First-principles data

The (10-1) surface plane of C2H10F10N2Np2 (space group C2/c, monoclinic) (terminated by F (out of H2F) over F, 2 H (out of H2F) and F) was studied in r2SCAN+rVV10, where its E_surf equals 0.42 J m-2.
Within r2SCAN with HSE06 band edges, an oxygen self-interstitial (O(i)) in Ba3AlB3O9 (space group R-3, rhombohedral) is found to have an E(+1/0) - E_VBM of 1.01 eV, an E_CBM - E(+1/0) of 5.33 eV, an E(0/−1) - E_VBM of 2.32 eV, an E_CBM - E(0/−1) of 4.02 eV, an E(−1/−2) - E_VBM of 2.74 eV and an E_CBM - E(−1/−2) of 3.60 eV.
Within r2SCAN with HSE06 band edges, a copper monovacancy (VCu) in ScCuSrS3 (space group Cmcm, orthorhombic) (in the growth that favours it most) is found to have an energy of formation for net charge +1 with the electron chemical potential at the VBM of 1.01 eV, an energy of formation for net charge 0 with the electron chemical potential at the VBM of 0.82 eV and an energy of formation for net charge -1 with the electron chemical potential at the VBM of 0.85 eV.
The (111) surface plane of GaCr3C (space group Pm-3m, cubic) (terminated by a half-occupied layer of C over Cr3Ga) was studied in r2SCAN meta-GGA, where its mean tensile surface stress (τ_11 + τ_22)/2 equals 0.2 N/m.
Al on Y's site in YAl3N4 (space group Cm) was studied in DD-RSH-CAM, where its E(+2/+1) - E_VBM equals 0.46 eV, its E_CBM - E(+2/+1) equals 3.83 eV, its E(+1/0) - E_VBM equals 0.80 eV and its E_CBM - E(+1/0) equals 3.50 eV.
Within r2SCAN with HSE06 band edges, Mg on Al's site in luzonite Ga3AlAs4 (space group P-43m) is found to have an E(0/−1) - E_VBM of 0.04 eV and an E_CBM - E(0/−1) of 1.62 eV.
Within r2SCAN with HSE06 band edges, an indium monovacancy (VIn) in InY3O6 (space group R-3, rhombohedral) (site 3b at 0 0 0.5) is found to have a no. of unpaired electrons for defect charge -2 of 1 and a no. of unpaired electrons for defect charge -3 of 0.00.
A gallium-for-tin substitution next to the hydrogen interstitial (Ga(Sn)–H(i)) in rutile SnO2 (space group P4_2/mnm, tetragonal) was studied in PBE0, where its E(+1/0) - E_VBM equals 0.66 eV.